{"compound": "W", "space_group": "Im-3m, No. 229", "system": "ordered Ru-for-W substitution (1 per 16 W sites), uncharged W₁₅Ru ordered cell, symmetry Pm-3m, pulled along [100] under uniaxial stress", "method": "r²SCAN", "transverse strain along [010] at 1% tensile strain [%]": -0.3, "transverse strain along [010] at 2.5% tensile strain [%]": -0.7, "transverse strain along [010] at 5% tensile strain [%]": -1.4, "transverse strain along [010] at 7.5% tensile strain [%]": -2.1, "transverse strain along [010] at 10% tensile strain [%]": -2.9, "transverse strain along [010] at 12.5% tensile strain [%]": -3.7}
{"compound": "barium zirconium oxide (BaZrO₃)", "space_group": "Pm-3m, No. 221", "system": "cubic perovskite, uniaxial tension along [100], lateral stresses relaxed", "method": "r²SCAN", "remark": "past the first instability in r2SCAN", "transverse strain along [010] at 20% tensile strain [%]": -3.0, "transverse strain along [010] at 22.5% tensile strain [%]": -3.2, "transverse strain along [010] at 25% tensile strain [%]": -3.4, "transverse strain along [010] at 27.5% tensile strain [%]": -3.7}
{"compound": "aluminum nitride (AlN)", "space_group": "P6₃mc, No. 186", "system": "ordered Bi-for-N substitution (1 per 8 N sites), wurtzite phase, neutral Al₈N₇Bi cell with P3m1 symmetry, under uniaxial tensile stress in the [0001] direction", "method": "r²SCAN", "lateral strain ε_lat normal to the plane containing the load axis and [2-1-10] at 10% longitudinal tensile strain [%]": -1.6}
{"compound": "vanadium nitride (VN)", "space_group": "Fm-3m, No. 225", "system": "tensile loading in the [110] direction, uniaxial stress state", "method": "r²SCAN", "remark": "in r2SCAN the structure is unstable, or nearly so, even before it's strained", "lateral strain ε_lat normal to the plane containing the load axis and [001] at 30% longitudinal tensile strain [%]": -7.3, "lateral strain ε_lat normal to the plane containing the load axis and [001] at 32.5% longitudinal tensile strain [%]": -7.2, "lateral strain ε_lat normal to the plane containing the load axis and [001] at 35% longitudinal tensile strain [%]": -7.0, "lateral strain ε_lat normal to the plane containing the load axis and [001] at 37.5% longitudinal tensile strain [%]": -6.8, "lateral strain ε_lat normal to the plane containing the load axis and [001] at 40% longitudinal tensile strain [%]": -6.7, "lateral strain ε_lat normal to the plane containing the load axis and [001] at 42.5% longitudinal tensile strain [%]": -6.4}
{"compound": "intermetallic Al₃Sc", "space_group": "Pm-3m, No. 221", "system": "L1_2 structure, uniaxial compression along [111], all other stress components relaxed", "method": "r²SCAN", "ε_trans along [1-10] at ε_axial = −0.8% [%]": 0.1, "ε_trans along [1-10] at ε_axial = −2% [%]": 0.3, "ε_trans along [1-10] at ε_axial = −4% [%]": 0.7, "ε_trans along [1-10] at ε_axial = −6% [%]": 1.3, "ε_trans along [1-10] at ε_axial = −8% [%]": 1.9, "ε_trans along [1-10] at ε_axial = −10% [%]": 2.5}
{"compound": "titanium aluminum carbide (Ti₂AlC)", "space_group": "P6₃/mmc, No. 194", "system": "MAX phase, [2-1-10] uniaxial tension, transverse stresses relaxed", "method": "r²SCAN", "transverse strain along [0001] at 1% tensile strain [%]": -0.2, "transverse strain along [0001] at 2.5% tensile strain [%]": -0.4, "transverse strain along [0001] at 5% tensile strain [%]": -0.9, "transverse strain along [0001] at 7.5% tensile strain [%]": -1.3, "transverse strain along [0001] at 10% tensile strain [%]": -1.7, "transverse strain along [0001] at 12.5% tensile strain [%]": -2.1}
{"compound": "sodium chloride (NaCl)", "space_group": "Fm-3m, No. 225", "system": "tensile loading in the [100] direction, uniaxial stress state", "method": "r²SCAN", "remark": "past the first instability in r2SCAN", "lateral strain ε_lat normal to the plane containing the load axis and [010] at 10.6% longitudinal tensile strain [%]": -1.3, "lateral strain ε_lat normal to the plane containing the load axis and [010] at 11.2% longitudinal tensile strain [%]": -1.4, "lateral strain ε_lat normal to the plane containing the load axis and [010] at 11.9% longitudinal tensile strain [%]": -1.5, "lateral strain ε_lat normal to the plane containing the load axis and [010] at 12.5% longitudinal tensile strain [%]": -1.5, "lateral strain ε_lat normal to the plane containing the load axis and [010] at 13.1% longitudinal tensile strain [%]": -1.6, "lateral strain ε_lat normal to the plane containing the load axis and [010] at 13.8% longitudinal tensile strain [%]": -1.6}
{"compound": "BaSnO3", "space_group": "Pm-3m", "system": "cubic perovskite structure, in tension along [111], other stresses relaxed", "method": "r²SCAN", "remark": "past the first instability in r2SCAN", "transverse strain along [1-10] at 27.5% tensile strain [%]": -3.8, "transverse strain along [1-10] at 30% tensile strain [%]": -3.9, "transverse strain along [1-10] at 32.5% tensile strain [%]": -4.1, "transverse strain along [1-10] at 35% tensile strain [%]": -4.2, "transverse strain along [1-10] at 37.5% tensile strain [%]": -4.3, "transverse strain along [1-10] at 40% tensile strain [%]": -4.5}
{"compound": "intermetallic CoFe", "space_group": "Pm-3m, No. 221", "system": "tensile loading in the [111] direction, uniaxial stress state", "method": "GGA-PBEsol", "lateral strain ε_lat normal to the plane containing the load axis and [1-10] at 1% longitudinal tensile strain [%]": -0.2, "lateral strain ε_lat normal to the plane containing the load axis and [1-10] at 2.5% longitudinal tensile strain [%]": -0.6, "lateral strain ε_lat normal to the plane containing the load axis and [1-10] at 5% longitudinal tensile strain [%]": -1.1, "lateral strain ε_lat normal to the plane containing the load axis and [1-10] at 7.5% longitudinal tensile strain [%]": -1.6, "lateral strain ε_lat normal to the plane containing the load axis and [1-10] at 10% longitudinal tensile strain [%]": -2.2, "lateral strain ε_lat normal to the plane containing the load axis and [1-10] at 12.5% longitudinal tensile strain [%]": -2.7}
{"compound": "N2 O1 Si2", "space_group": "Cmc2₁, No. 36", "system": "sinoite structure, c < b < a convention, loaded in tension along [010], lateral stresses free to relax", "method": "r²SCAN", "transverse strain along [100] at 15% tensile strain [%]": -4.2, "transverse strain along [100] at 17.5% tensile strain [%]": -4.9, "transverse strain along [100] at 20% tensile strain [%]": -5.5, "transverse strain along [100] at 22.5% tensile strain [%]": -6.2, "transverse strain along [100] at 25% tensile strain [%]": -6.8, "transverse strain along [100] at 27.5% tensile strain [%]": -7.3}
{"compound": "TiSi2", "space_group": "P6222", "system": "C40 structure, in tension along [0001], other stresses relaxed", "method": "r²SCAN", "transverse strain along [2-1-10] at 1% tensile strain [%]": -0.1, "transverse strain along [2-1-10] at 2.5% tensile strain [%]": -0.2, "transverse strain along [2-1-10] at 5% tensile strain [%]": -0.4, "transverse strain along [2-1-10] at 7.5% tensile strain [%]": -0.5, "transverse strain along [2-1-10] at 10% tensile strain [%]": -0.7}
{"compound": "zirconium carbide (ZrC)", "space_group": "Fm-3m, No. 225", "system": "tensile loading in the [111] direction, uniaxial stress state", "method": "r²SCAN", "lateral strain ε_lat normal to the plane containing the load axis and [1-10] at 1% longitudinal tensile strain [%]": -0.2, "lateral strain ε_lat normal to the plane containing the load axis and [1-10] at 2.5% longitudinal tensile strain [%]": -0.5, "lateral strain ε_lat normal to the plane containing the load axis and [1-10] at 5% longitudinal tensile strain [%]": -0.9, "lateral strain ε_lat normal to the plane containing the load axis and [1-10] at 7.5% longitudinal tensile strain [%]": -1.3, "lateral strain ε_lat normal to the plane containing the load axis and [1-10] at 10% longitudinal tensile strain [%]": -1.6, "lateral strain ε_lat normal to the plane containing the load axis and [1-10] at 12.5% longitudinal tensile strain [%]": -1.9}
{"compound": "SnO2", "space_group": "P42/mnm", "system": "rutile-type structure, in tension along [110], other stresses relaxed", "method": "r²SCAN", "remark": "past the first instability in r2SCAN", "transverse strain along [001] at 10% tensile strain [%]": -2.7, "transverse strain along [001] at 12.5% tensile strain [%]": -3.2, "transverse strain along [001] at 15% tensile strain [%]": -3.5, "transverse strain along [001] at 17.5% tensile strain [%]": -3.8, "transverse strain along [001] at 20% tensile strain [%]": -4.0}
{"compound": "TaAl3", "space_group": "I4/mmm", "system": "D022 structure, in tension along [100], other stresses relaxed", "method": "r²SCAN", "lateral strain ε_lat normal to the plane containing the load axis and [010] at 1% longitudinal tensile strain [%]": -0.1, "lateral strain ε_lat normal to the plane containing the load axis and [010] at 2.5% longitudinal tensile strain [%]": -0.3, "lateral strain ε_lat normal to the plane containing the load axis and [010] at 5% longitudinal tensile strain [%]": -0.5, "lateral strain ε_lat normal to the plane containing the load axis and [010] at 7.5% longitudinal tensile strain [%]": -0.6, "lateral strain ε_lat normal to the plane containing the load axis and [010] at 10% longitudinal tensile strain [%]": -0.6, "lateral strain ε_lat normal to the plane containing the load axis and [010] at 12.5% longitudinal tensile strain [%]": -0.4}
{"compound": "SiO2", "space_group": "P42/mnm", "system": "rutile-type structure, in tension along [100], other stresses relaxed", "method": "r²SCAN", "transverse strain along [010] at 1% tensile strain [%]": -0.4, "transverse strain along [010] at 2.5% tensile strain [%]": -0.9, "transverse strain along [010] at 5% tensile strain [%]": -1.6, "transverse strain along [010] at 7.5% tensile strain [%]": -2.1, "transverse strain along [010] at 10% tensile strain [%]": -2.4}
{"compound": "Ru", "space_group": "Fm-3m, No. 225", "system": "constant hydrostatic P = 4 GPa, tension ∥ [111], other σij relaxed, σ and ε referenced to the state under P alone", "method": "r²SCAN", "remark": "past the first instability in r2SCAN", "lateral strain ε_lat normal to the plane containing the load axis and [1-10] at 5% longitudinal tensile strain [%]": -0.8, "lateral strain ε_lat normal to the plane containing the load axis and [1-10] at 7.5% longitudinal tensile strain [%]": -1.1, "lateral strain ε_lat normal to the plane containing the load axis and [1-10] at 10% longitudinal tensile strain [%]": -1.5, "lateral strain ε_lat normal to the plane containing the load axis and [1-10] at 12.5% longitudinal tensile strain [%]": -1.8, "lateral strain ε_lat normal to the plane containing the load axis and [1-10] at 15% longitudinal tensile strain [%]": -2.1, "lateral strain ε_lat normal to the plane containing the load axis and [1-10] at 17.5% longitudinal tensile strain [%]": -2.4}
{"compound": "niobium nitride (NbN)", "space_group": "Fm-3m, No. 225", "system": "compression ∥ [100], all other σij = 0", "method": "r²SCAN", "remark": "in r2SCAN the structure is unstable, or nearly so, even before it's strained", "ε_trans (⊥ load, ⊥ [010]) at ε_axial = −23% [%]": 11.4, "ε_trans (⊥ load, ⊥ [010]) at ε_axial = −23.5% [%]": 12.2, "ε_trans (⊥ load, ⊥ [010]) at ε_axial = −24% [%]": 13.5, "ε_trans (⊥ load, ⊥ [010]) at ε_axial = −24.9% [%]": 15.6, "ε_trans (⊥ load, ⊥ [010]) at ε_axial = −26% [%]": 18.0, "ε_trans (⊥ load, ⊥ [010]) at ε_axial = −26.5% [%]": 20.1}
{"compound": "V", "space_group": "Im-3m, No. 229", "system": "tensile loading in the [111] direction, uniaxial stress state", "method": "r²SCAN", "lateral strain ε_lat normal to the plane containing the load axis and [1-10] at 7.5% longitudinal tensile strain [%]": -3.2, "lateral strain ε_lat normal to the plane containing the load axis and [1-10] at 10% longitudinal tensile strain [%]": -4.2, "lateral strain ε_lat normal to the plane containing the load axis and [1-10] at 12.5% longitudinal tensile strain [%]": -4.9, "lateral strain ε_lat normal to the plane containing the load axis and [1-10] at 15% longitudinal tensile strain [%]": -5.5, "lateral strain ε_lat normal to the plane containing the load axis and [1-10] at 17.5% longitudinal tensile strain [%]": -6.0, "lateral strain ε_lat normal to the plane containing the load axis and [1-10] at 20% longitudinal tensile strain [%]": -6.4}
{"compound": "Hf", "space_group": "P6₃/mmc, No. 194", "system": "tensile loading in the [10-10] direction, uniaxial stress state", "method": "r²SCAN", "remark": "past the first instability in r2SCAN", "transverse strain along [-12-10] at 22.5% tensile strain [%]": -3.3, "transverse strain along [-12-10] at 25% tensile strain [%]": -3.2, "transverse strain along [-12-10] at 27.5% tensile strain [%]": -3.2}
{"compound": "Ge", "space_group": "P6₃/mmc, No. 194", "system": "hexagonal-diamond structure, in tension along [10-10], other stresses relaxed", "method": "r²SCAN", "lateral strain ε_lat normal to the plane containing the load axis and [-12-10] at 15% longitudinal tensile strain [%]": -1.7, "lateral strain ε_lat normal to the plane containing the load axis and [-12-10] at 17.5% longitudinal tensile strain [%]": -2.2, "lateral strain ε_lat normal to the plane containing the load axis and [-12-10] at 20% longitudinal tensile strain [%]": -2.7, "lateral strain ε_lat normal to the plane containing the load axis and [-12-10] at 22.5% longitudinal tensile strain [%]": -3.2, "lateral strain ε_lat normal to the plane containing the load axis and [-12-10] at 25% longitudinal tensile strain [%]": -3.8}
{"compound": "Si", "space_group": "Fd-3m", "system": "ordered alloy with Te on 1 of 16 Si sites, neutral Si15Te cell of symmetry R3m, in tension along [111], other stresses relaxed", "method": "r²SCAN", "remark": "the cell distorts with no load, and only one orientation of that was followed; a metastable form, as the cell has a lower one with no load", "lateral strain ε_lat normal to the plane containing the load axis and [1-10] at 15% longitudinal tensile strain [%]": -1.9, "lateral strain ε_lat normal to the plane containing the load axis and [1-10] at 16.2% longitudinal tensile strain [%]": -1.9, "lateral strain ε_lat normal to the plane containing the load axis and [1-10] at 16.9% longitudinal tensile strain [%]": -1.9, "lateral strain ε_lat normal to the plane containing the load axis and [1-10] at 17.2% longitudinal tensile strain [%]": -1.9, "lateral strain ε_lat normal to the plane containing the load axis and [1-10] at 17.5% longitudinal tensile strain [%]": -1.8}
{"compound": "zirconium nitride (ZrN)", "space_group": "Fm-3m, No. 225", "system": "uniaxial tension along [100] superimposed on a constant hydrostatic tensile stress of 2 GPa, other stress components relaxed, stress and strain relative to the hydrostatic state", "method": "r²SCAN", "lateral strain ε_lat normal to the plane containing the load axis and [010] at 1% longitudinal tensile strain [%]": -0.2, "lateral strain ε_lat normal to the plane containing the load axis and [010] at 2.5% longitudinal tensile strain [%]": -0.4, "lateral strain ε_lat normal to the plane containing the load axis and [010] at 5% longitudinal tensile strain [%]": -0.8, "lateral strain ε_lat normal to the plane containing the load axis and [010] at 7.5% longitudinal tensile strain [%]": -1.1}
{"compound": "InAs", "space_group": "F-43m", "system": "in compression along [111], other stresses relaxed", "method": "r²SCAN", "ε_trans (⊥ load, ⊥ [1-10]) at ε_axial = −12% [%]": 3.3, "ε_trans (⊥ load, ⊥ [1-10]) at ε_axial = −14% [%]": 4.0, "ε_trans (⊥ load, ⊥ [1-10]) at ε_axial = −16% [%]": 4.7, "ε_trans (⊥ load, ⊥ [1-10]) at ε_axial = −18% [%]": 5.4}
{"compound": "Mo", "space_group": "Im-3m, No. 229", "system": "ordered Cu-for-Mo substitution (1 per 16 Mo sites), uncharged Mo₁₅Cu ordered cell, symmetry Pm-3m, pulled along [100] under uniaxial stress", "method": "r²SCAN", "transverse strain along [010] at 1% tensile strain [%]": -0.3, "transverse strain along [010] at 2.5% tensile strain [%]": -0.7, "transverse strain along [010] at 5% tensile strain [%]": -1.4, "transverse strain along [010] at 7.5% tensile strain [%]": -2.1, "transverse strain along [010] at 10% tensile strain [%]": -2.8, "transverse strain along [010] at 11.2% tensile strain [%]": -3.2}
{"compound": "CdTe", "space_group": "F-43m", "system": "in tension along [221], other stresses relaxed", "method": "r²SCAN", "lateral strain ε_lat normal to the plane containing the load axis and [1-10] at 1% longitudinal tensile strain [%]": -0.5, "lateral strain ε_lat normal to the plane containing the load axis and [1-10] at 2.5% longitudinal tensile strain [%]": -1.4, "lateral strain ε_lat normal to the plane containing the load axis and [1-10] at 5% longitudinal tensile strain [%]": -2.9, "lateral strain ε_lat normal to the plane containing the load axis and [1-10] at 7.5% longitudinal tensile strain [%]": -4.4, "lateral strain ε_lat normal to the plane containing the load axis and [1-10] at 10% longitudinal tensile strain [%]": -6.0, "lateral strain ε_lat normal to the plane containing the load axis and [1-10] at 12.5% longitudinal tensile strain [%]": -7.9}
{"compound": "Ge1 Te1", "space_group": "R3m, No. 160", "system": "polar rhombohedral structure, in compression along [0001], other stresses relaxed", "method": "r²SCAN", "remark": "past the first instability in r2SCAN", "ε_trans along [2-1-10] at ε_axial = −20% [%]": 6.0, "ε_trans along [2-1-10] at ε_axial = −22% [%]": 6.9, "ε_trans along [2-1-10] at ε_axial = −24% [%]": 7.8, "ε_trans along [2-1-10] at ε_axial = −26% [%]": 8.8, "ε_trans along [2-1-10] at ε_axial = −28% [%]": 9.8, "ε_trans along [2-1-10] at ε_axial = −30% [%]": 10.9}
{"compound": "PtAl2", "space_group": "Fm-3m", "system": "fluorite-type structure, in compression along [100], other stresses relaxed", "method": "r²SCAN", "remark": "past the first instability in r2SCAN", "ε_trans along [010] at ε_axial = −12% [%]": 4.6, "ε_trans along [010] at ε_axial = −14% [%]": 5.3, "ε_trans along [010] at ε_axial = −16% [%]": 6.1, "ε_trans along [010] at ε_axial = −18% [%]": 7.0, "ε_trans along [010] at ε_axial = −20% [%]": 8.0, "ε_trans along [010] at ε_axial = −22% [%]": 8.8}
{"compound": "TiO2", "space_group": "P42/mnm", "system": "rutile-type structure, in tension along [001], other stresses relaxed", "method": "r²SCAN", "remark": "past the first instability in r2SCAN", "transverse strain along [100] at 45% tensile strain [%]": -8.3}
{"compound": "SiC", "space_group": "F-43m", "system": "under a constant hydrostatic pressure of 8 GPa, in tension along [100], other stresses relaxed, stress and strain counted from the hydrostatic state", "method": "r²SCAN", "transverse strain along [010] at 1% tensile strain [%]": -0.3, "transverse strain along [010] at 2.5% tensile strain [%]": -0.6, "transverse strain along [010] at 5% tensile strain [%]": -1.2, "transverse strain along [010] at 7.5% tensile strain [%]": -1.6, "transverse strain along [010] at 10% tensile strain [%]": -2.0, "transverse strain along [010] at 12.5% tensile strain [%]": -2.3}
{"compound": "P", "space_group": "Cmce, No. 64", "system": "black-phosphorus type, lattice parameters a < c < b, tensile strain along [100] with other stresses relaxed", "method": "r²SCAN+rVV10", "transverse strain along [010] at 1% tensile strain [%]": -0.1, "transverse strain along [010] at 2.5% tensile strain [%]": -0.5, "transverse strain along [010] at 5% tensile strain [%]": -1.1, "transverse strain along [010] at 7.5% tensile strain [%]": -1.9, "transverse strain along [010] at 10% tensile strain [%]": -2.8, "transverse strain along [010] at 12.5% tensile strain [%]": -3.7}
{"compound": "Ni", "space_group": "Fm-3m, No. 225", "system": "tensile loading in the [100] direction, uniaxial stress state", "method": "GGA-PBEsol", "remark": "past the first instability in PBEsol", "transverse strain along [010] at 45% tensile strain [%]": -7.0}
{"compound": "gallium arsenide (GaAs)", "space_group": "F-43m, No. 216", "system": "ordered Sn-for-Ga substitution (1 per 8 Ga sites), neutral Ga₇SnAs₈ supercell, space group F-43m, uniaxial tension along [111], all other stress components relaxed", "method": "r²SCAN", "lateral strain ε_lat normal to the plane containing the load axis and [1-10] at 1% longitudinal tensile strain [%]": -0.3, "lateral strain ε_lat normal to the plane containing the load axis and [1-10] at 2.5% longitudinal tensile strain [%]": -0.7, "lateral strain ε_lat normal to the plane containing the load axis and [1-10] at 5% longitudinal tensile strain [%]": -1.2, "lateral strain ε_lat normal to the plane containing the load axis and [1-10] at 7.5% longitudinal tensile strain [%]": -1.6, "lateral strain ε_lat normal to the plane containing the load axis and [1-10] at 10% longitudinal tensile strain [%]": -1.9, "lateral strain ε_lat normal to the plane containing the load axis and [1-10] at 12.5% longitudinal tensile strain [%]": -2.2}